{"compound": "aqueous cleavage of the Si-Si bond of SiH2(OH)-SiH2PH2 (a cluster model of phosphorus-doped silicon) by HF2⁻", "system": "plus 3 explicit H2O, etchant conc. 1 M, proceeding associatively", "method": "r²SCAN-D4/SMD//B3LYP-D4", "remark": "this method missed its lab check; in ωB97M-V/SMD it lies below a neighboring minimum, so is no barrier from that side", "TS3 Gibbs energy vs. free reactants (3 H transfers, 25 °C) [kJ mol⁻¹]": 34.6}